compound & symmetry & theory & colour CIELAB (L*) & colour CIELAB (a*) & colour CIELAB (b*) & colour CIELAB (C*) \\
\hline
orthorhombic GaCuY$_2$Ge$_2$ & Pmm2 & r2SCAN meta-GGA & 75 & 2 & 6 & 7 \\
SrCa2Mg3 & P4/mmm & r2SCAN meta-GGA & 82 & -6 & 2 & 6 \\
orthorhombic CuLa$_2$Ge$_3$ & Fmmm & r2SCAN meta-GGA & 73 & 4 & 2 & 4 \\
cubic RuV$_7$ & Im$\bar{3}$m & r2SCAN meta-GGA & 81 & 0.00 & 3 & 3 \\
monoclinic Sn$_4$Te$_2$SeS & P2/m & r²SCAN+rVV10 & 86 & 3 & 1 & 3 \\
monoclinic La$_6$SiSb$_2$Se$_3$ & C2/m & r²SCAN+rVV10 & 62 & -2 & -2 & 3 \\
Na4MgIn3 & P-4m2 & r2SCAN meta-GGA & 86 & 2 & -1 & 3 \\
orthorhombic In$_4$IrRhY$_2$ & Amm2 & r2SCAN meta-GGA & 75 & 4 & -1 & 4 \\